{"formula": "a Ga dangling bond (backed by three N) near the interface of HfO2 on GaN(0001)", "case": "0.7 Å into the GaN from interface 1, the Ga face, (0001), of GaN against HfO2, total charge 0, reaction: Ga-H + H′2 → Ga-H′ + HH′", "xc": "RPBE", "remark": "one path at one site in one model; not checked against measurements", "forward activation energy [eV]": 1.49, "energy of the transition state relative to the final state [eV]": 1.49, "energy of the final state relative to the initial state [eV]": 0.00}